Calculated properties

diamond cubic Si in Fd-3m, Pt on Si's site next to interstitial O, in its lowest form at each charge; HSE06 (remark: a charge isn't stable at this strain); charge transition level ε(0/-1) relative to the VBM at -2% biaxial strain in the (001) plane, most favorable defect orientation 0.944 eV
gaseous Te(vinyl)2, name: divinyltellurium; binary-encounter-Bethe (BEB) theory on G0W0 levels//ωB97X-D3(BJ) (remark: this method missed its lab check); maximum of the total ionization cross section σ_ion(E) for electron collisions 16.2 Å²
InAlP2 (P-4m2) with Be on 12.5% of the In sites (1.4×10²¹ cm⁻³), ordered alloy, periodic array of neutral dopants, at the undoped r2SCAN lattice, no spin-orbit coupling; LAK on r2SCAN geometries (remark: the same calculation in HSE06 missed its lab check); calculated change in E_g on adding as many holes to the undoped host in jellium 0.048 eV; optical mass of the pristine host at the same hole density with compensating jellium 0.740 m_0; unscreened free-carrier plasma energy of the dopant-free host under p-type jellium doping to the same carrier concentration 1.59 eV
wurtzite ZnO in P63mc, Ga on Zn's site next to Na on Zn's site, charge 0, C1 symmetry, local vibrational mode: the 3rd highest of 3 found about its light atoms, mostly of atoms other than the defect's Na; PBEsol at r2SCAN's lattice (remark: its lab check passed, but had no case like this; the defect has a further local mode, which wasn't calculated; may lie within the host's longitudinal optical band); harm. freq. 577 1/cm
Te-substituted GaAlAs2 (P-4m2, 6.25% of the As sublattice, dopant concentration 1.4×10²¹ cm⁻³), periodically doped ordered alloy, neutral impurities, r2SCAN cell parameters from before doping, excluding SOC; LAK on r2SCAN geometries (remark: not checked against measurements); rigid-band Fermi level above the CBM of the pristine host at the same electron density 0.498 eV; rigid-band DOS at E_F of the host at the same n-type carrier concentration 7.5e+21 per eV per cm³
O vacancy in the interfacial region between Al2O3 and the As-terminated GaAs(001) substrate, 2.2 Å into the amorphous Al2O3 from interface 1, the upper As-terminated (001) face of GaAs against Al2O3, at a site bonded to 4 Al, Fermi level at the VBM of GaAs, against O2 molecules; HSE06 (remark: one site in one model; includes a wider rearrangement of the stack; not checked against measurements); E_form(q = +1) 5.77 eV
ferroelectric LiNbO3 in R3c, interstitial Ar, with the pure elements as reservoirs; HSE06 (remark: a lower state may be missing; the guest may have taken a host atom's site; not checked against measurements); midgap formation energy 4.80 eV; most stable charge state with the Fermi level at midgap 0.00 e; E_f(q = +4, E_F = E_VBM) -2.21 eV; E_f(q = +2, E_F = E_VBM) 0.83 eV; E_f(q = 0, E_F = E_VBM) 4.80 eV
unmodified RuAl (110) surface, ordered monolayer of the alkyne C10H18 (R-C≡CH → RCC* + ½ H2, R = octyl); r2SCAN+rVV10 on rev-vdW-DF2 geometries (remark: not checked against measurements; r2SCAN+rVV10's magnetism here may be an artefact; a small difference, which magnifies errors); ΔE_rxn per additional molecule for a coverage change from 3.19 to 3.99 nm⁻² (exothermic if negative) -4.0 eV; ΔE_rxn per additional molecule for a coverage change from 3.99 to 5.32 nm⁻² (exothermic if negative) -2.3 eV
alpha-quartz GeO2 in P3121, Y on Ge's site, net spin 1 μB at charge 0 and 0 μB at charge -1; r²SCAN (remark: the same atoms are lower as another defect; such energies were too low in their lab check); photon energy of vertical emission on electron capture at charge 0, if radiative 1.80 eV; vertical optical transition energy for electron ionization at q = -1 3.83 eV; vertical emission energy for recombination of a valence band hole with the defect in charge state -1 0.38 eV; vertical absorption energy for exciting a valence band electron to the defect at charge 0 2.41 eV
MgO in Fm-3m, Ti on Mg's site next to a vacancy of Mg, in its lowest form at each charge; DD-r2SCAN (remark: not checked against measurements); P_min (q = 0), lowest principal value of the elastic dipole tensor P_ij (P > 0 for expansion) -0.4 eV; median of the three elastic dipole tensor eigenvalues for the defect with charge 0 (positive when the crystal tends to expand) 1.2 eV; highest principal component of the elastic dipole tensor, P_max (charge state 0, positive for expansion of the host) 2.5 eV
zincblende ZnSe, substitutional iron on the zinc site (FeZn), energetically preferred configuration in each charge state; r²SCAN (remark: not checked against measurements); triply degenerate eigenvalue of the elastic dipole tensor (q = 0, > 0 for dilatation of the crystal) 0.3 eV
gaseous IrCl3Br, name: bromotrichloroiridium; binary-encounter-Bethe (BEB) theory on G0W0 levels//ωB97X-D3(BJ) (remark: not checked against measurements; a ground state's spin is unsure); total ionisation cross section σ_ion for 100 eV electrons 19.3 Å²; total ionisation cross section σ_ion for 200 eV electrons 15.0 Å²; total ionisation cross section σ_ion for 500 eV electrons 8.63 Å²; total ionisation cross section σ_ion for 1000 eV electrons 5.19 Å²
clean InP(110), reaction Mg(C5H5)2(g) → MgC5H5* + C5H5* (dissociative adsorption; MgC5H5 goes to the In atom and C5H5 to the P atom) at two top atoms that face each other across a trough (bare In and bare P), 1.47 nm² cell; HSE06-D3(BJ)//r2SCAN+rVV10 (remark: not checked against measurements); adsorption energy of the reactant before it reacts (negative values mean binding) -1.34 eV; overall reaction energy, from the separated reactants to the product -0.19 eV
TiSi2 in No. 63, yttrium diffusion by exchange with a vacancy, on the Ti site, paired with a V_Ti, axes a < c < b, rich limits from the pure elements or spontaneous vacancy formation, competing phases ignored; PBEsol on r2SCAN geometries (remark: the same calculation in r2SCAN missed its lab check; an upper bound; diffusion in real samples may be far faster); E_a for diffusion, equilibrium c_v, Ti-rich 8.69 eV; E_a for diffusion, equilibrium c_v, Si-rich 6.67 eV
gaseous Co(SiH3)(CO)3, name: tricarbonyl(silyl)cobalt; CCSD(T)//ωB97X-D3(BJ) (remark: not checked against measurements; a large triples correction; spin-contaminated); adiabatic ionization energy (rearranged cation) 7.96 eV
decomposition of adsorbed Al(CH3)Cl2 to adsorbed AlCl2 and adsorbed CH3 on the Rh(100) surface; optB88-vdW//rev-vdW-DF2 (remark: this method puts whole depositions too far uphill); ΔE of reaction with adsorbates at infinite separation -0.11 eV
ordered In0.25Al0.75P in No. 215, substitutional ruthenium on the indium site (RuIn), alloy with ordered site occupancies; HSE06; d_min(Ru–P), q = +1 2.28 angstrom; Δr(Ru) from the lattice site, q = +1 0.02 angstrom; d_min(Ru–P), q = 0 2.30 angstrom; Δr(Ru) from the lattice site, q = 0 0.09 angstrom; d_min(Ru–P), q = -1 2.33 angstrom; Δr(Ru) from the lattice site, q = -1 0.00 angstrom
amorphous oxide of In and Zn in the atomic ratio 5:1, O atom (bonded to 4 In; to 3 In without the defect; 3.73 Å from the defect) at an O vacancy (charge +2; the missing O was bonded to 3 In; nearest metals In at 2.1 Å, In at 2.1 Å, In at 2.7 Å, Zn at 3.0 Å and In at 3.8 Å); r²SCAN (remark: not checked against measurements; a learned potential made the glass; without the cell's charged background, about 0.2 eV higher per unit of positive charge; with the core hole its sign may differ); initial-state O 1s core-level shift (CLS) from the mean O binding energy in the defect-free film 0.09 eV; ΔE_B(O 1s, initial state) with respect to the same site in the defect-free cell 0.43 eV
sulfur-doped SiGe (F-43m) with a dopant concentration of 7.3×10²⁰ atoms/cm³ (3.12% of the germanium replaced), ordered alloy, periodic neutral dopants on -43m-symmetry sites, pristine r2SCAN cell, no SOC; TASK on r2SCAN geometries (remark: not checked against measurements; another form is close in energy, and other methods may prefer it; its carriers are neither clearly free nor bound); calculated mean in-gap impurity-band position ⟨E_IB⟩ − E_VBM 1.02 eV; calculated lower edge of the impurity band (IB) in the bandgap relative to E_V 0.56 eV; calculated energy above the VBM of the top of the impurity band in the bandgap 1.21 eV; proportion of in-gap impurity band states occupied by electrons 94 %; proportion of the impurity-induced gap states residing on sulfur 15 %; combined contribution of the sites adjacent to the S dopant to the in-gap defect band 36 %
a-In–Ga–Zn–O with cation ratio In:Ga:Zn = 2:1:2, In atom (bonded to 6 O; 3.74 Å from the defect) at an O vacancy holding one H (charge +1; as H on metal; the missing O was bonded to 2 Ga and 1 Zn; nearest metals Ga at 1.7 Å, Zn at 2.1 Å, Ga at 2.8 Å, Zn at 2.9 Å and In at 3.4 Å); r²SCAN (remark: such values missed their lab check, which had only other elements; a learned potential made the glass; includes a lasting rearrangement of the glass); ¹¹⁵In quadrupolar coupling constant C_Q -134 MHz; EFG asymmetry parameter η 0.01
amorphous oxide of Ga and Zn in the atomic ratio 5:1, Ga atom (bonded to 4 O; to 5 O without the defect; 3.74 Å from the defect) at an O vacancy holding one H (charge +1; as H on metal; the missing O was bonded to 3 Ga; nearest metals Ga at 1.8 Å, Ga at 2.3 Å, Ga at 3.1 Å, Zn at 3.1 Å and Ga at 3.5 Å); r²SCAN (remark: not checked against measurements; a learned potential made the glass; without the cell's charged background, about 0.2 eV higher per unit of positive charge; with the core hole its sign may differ); initial-state Ga 1s core-level shift (CLS) from the mean Ga binding energy in the defect-free film 0.15 eV; ΔE_B(Ga 1s, initial state) with respect to the same site in the defect-free cell 0.21 eV
normal spinel MgAl2O4, substitutional gadolinium on the magnesium site (GdMg); HSE06 (remark: a lower state may be missing; a further charge may be stable; this method missed its lab check); upper limit of the stable charge-state range 1 e; lowest stable defect charge state 0.00 e
amorphous phase of InGaZnO4 (3 K/ps quench), H atom (neighbours In at 1.77 Å (which has 3 O), Ga at 1.94 Å (4 O); nearest O at 2.30 and 2.65 Å) at an O vacancy with one H 2.5 Å away (charge 0; as H on metal; the missing O was bonded to 3 In; the metals nearest to the vacant site are In at 2.1 Å, In at 2.1 Å, In at 2.2 Å, Zn at 2.9 Å and Ga at 3.5 Å); LAK on r2SCAN geometries (remark: not checked against measurements; a learned potential made the glass; it may ionize in a larger cell; this form is never the stable one in HSE06); isotropic hyperfine coupling a_iso(¹H) 105 MHz; principal value of A(¹H) with the smallest magnitude 103 MHz; ¹H hyperfine coupling tensor principal component (intermediate in magnitude) 104 MHz; largest-magnitude principal value of the ¹H hyperfine tensor 108 MHz
(101)-oriented alpha-cristobalite SiO2 with 4.9 Q3 Si-OH surface sites per nm², band of the O-H stretch of weakly hydrogen-bonded OH bonded to Si (one mode per cell) at the reacting site before the step O-SiMe3* + MgCp2 → O-Mg(C5H5)* + Si(C5H5)Me3 (earlier: SiMe3(NMe2) binds at O-H and loses NMe2 as HNMe2), lateral cell size 1.6 nm²; r2SCAN+rVV10 (remark: such values missed their lab check in r2SCAN+rVV10); harm. freq. 3760 1/cm; harmonic wavenumber ν̃ of the deuterated analogue (D instead of H) 2739 1/cm